Q: What does LDA give for Pb2ZnF6 (I4/mmm)?
A: The hole effective mass (harmonic mean over directions) is 1.108 m0, the polycrystalline shear modulus in the Voigt-Reuss-Hill approximation is 27.99 GPa, the Young's modulus E in the Hill approximation is 76.23 GPa, the second-order elastic constant C$_{11}$ is 176.9 GPa and the second-order elastic constant C$_{12}$ is 56.30 GPa.